DFT results

Q: What does DFT-r2SCAN give for the (100) face of Li<sub>3</sub>ClI<sub>2</sub> in Imm2 (8.6 Å film)?
A: The electron affinity is 1.63 eV.